1. rhombohedral CaAg$_{4}$Ga$_{2}$ (space group R$\bar{3}$m): r2SCAN meta-GGA orbital-resolved DOS at E$_{F}$ for Ca 3d (eV⁻¹ per Ca atom) 0.34, orbital-resolved DOS at E$_{F}$ for Ag 4d (eV⁻¹ per Ag atom) 0.059, orbital-resolved DOS at E$_{F}$ for Ga 4s (eV⁻¹ per Ga atom) 0.053, orbital-resolved DOS at E$_{F}$ for Ga 4p (eV⁻¹ per Ga atom) 0.64
2. monoclinic Ba$_{5}$AcS$_{6}$ (space group C2/m): r²SCAN+rVV10 orbital-resolved DOS at E$_{F}$ for Ba 5d (eV⁻¹ per Ba atom) 0.39, orbital-resolved DOS at E$_{F}$ for Ac 6d (eV⁻¹ per Ac atom) 0.45, orbital-resolved DOS at E$_{F}$ for Ac 5f (eV⁻¹ per Ac atom) 0.034, orbital-resolved DOS at E$_{F}$ for S 3p (eV⁻¹ per S atom) 0.021
3. monoclinic In$_{3}$Cr$_{2}$Cl$_{7}$ (space group C2/m): r²SCAN+U+rVV10 orbital-resolved DOS at E$_{F}$ for In 5s (eV⁻¹ per In atom) 0.001, orbital-resolved DOS at E$_{F}$ for In 5p (eV⁻¹ per In atom) 0.003, orbital-resolved DOS at E$_{F}$ for Cr 3d (eV⁻¹ per Cr atom) 0.32, orbital-resolved DOS at E$_{F}$ for Cl 3p (eV⁻¹ per Cl atom) 0.022
4. monoclinic Mg$_{5}$Ag$_{2}$Ga$_{5}$ (space group C2/m): r2SCAN meta-GGA orbital-resolved DOS at E$_{F}$ for Ag 4d (eV⁻¹ per Ag atom) 0.056, orbital-resolved DOS at E$_{F}$ for Ga 4s (eV⁻¹ per Ga atom) 0.077, orbital-resolved DOS at E$_{F}$ for Ga 4p (eV⁻¹ per Ga atom) 0.45
5. tetragonal NiPt$_{4}$Cu$_{3}$ (space group I4/mmm): r2SCAN meta-GGA orbital-resolved DOS at E$_{F}$ for Ni 3d (eV⁻¹ per Ni atom) 1.08, orbital-resolved DOS at E$_{F}$ for Pt 5d (eV⁻¹ per Pt atom) 0.58, orbital-resolved DOS at E$_{F}$ for Cu 3d (eV⁻¹ per Cu atom) 0.32
6. tetragonal ordered Hf$_{2.5}$Ti$_{0.5}$In (space group I4/mmm): r2SCAN meta-GGA orbital-resolved DOS at E$_{F}$ for Hf 5d (eV⁻¹ per Hf atom) 0.85, orbital-resolved DOS at E$_{F}$ for Ti 3d (eV⁻¹ per Ti atom) 0.82, orbital-resolved DOS at E$_{F}$ for In 5s (eV⁻¹ per In atom) 0.045, orbital-resolved DOS at E$_{F}$ for In 5p (eV⁻¹ per In atom) 0.31
7. NiRhBO5 (space group P-1): r²SCAN+U orbital-resolved DOS at E$_{F}$ for Ni 3d (eV⁻¹ per Ni atom) 0.16, orbital-resolved DOS at E$_{F}$ for Rh 4d (eV⁻¹ per Rh atom) 0.64, orbital-resolved DOS at E$_{F}$ for B 2p (eV⁻¹ per B atom) 0.009, orbital-resolved DOS at E$_{F}$ for O 2p (eV⁻¹ per O atom) 0.23
8. tetragonal Pd$_{4}$Cu$_{4}$Zn (space group I4/mmm): r2SCAN meta-GGA orbital-resolved DOS at E$_{F}$ for Pd 4d (eV⁻¹ per Pd atom) 0.25, orbital-resolved DOS at E$_{F}$ for Cu 3d (eV⁻¹ per Cu atom) 0.12, orbital-resolved DOS at E$_{F}$ for Zn 3d (eV⁻¹ per Zn atom) 0.008